Computed values

crystal, system, functional, remark, result
α-cristobalite SiO2(101) with 4.9 single silanols per nm², "band of the O-H stretch of OH bonded to Si (the higher in wavenumber of 2 such; one mode per cell) at the reacting site after the step O-SiMe3* + Al2Me6 → O-Al2Me5* + SiMe4 (earlier: SiMe3(NMe2) binds at O-H and loses NMe2 as HNMe2), 1.6 nm² cell", GGA-PBEsol, such values missed their lab check in r2SCAN+rVV10; the product may have lower forms, band position (harmonic approximation) 3743 cm-1
otherwise Cl-passivated Ge(001)-(2×1) surface, "band of the rock of SiH3 bonded to Ge (2 modes per cell) at the reacting site after the step SiH4(g) → SiH3* + H* (at the two atoms of one dimer (bare Ge and bare Ge)), A_cell = 2.6 nm²", rev-vdW-DF2, the product may have lower forms, harmonic band position averaged over modes with intensities as weights 487 cm-1